freestanding (001)-oriented brookite (Pbca) TiO₂ film 10 cation layers thick, Miller indices referred to a 9.2 × 5.4 × 5.1 Å cell, clean surface | r²SCAN on r²SCAN+rVV10 geometries (remark: not checked against measurements; these methods wrongly put other TiO2 phases below rutile) | energy with the rutile-structured bulk (P42/mnm) taken as zero 149.5 meV per cation | total energy of the uncleaved crystal relative to that of bulk rutile (space group P42/mnm) -28.7 meV per cation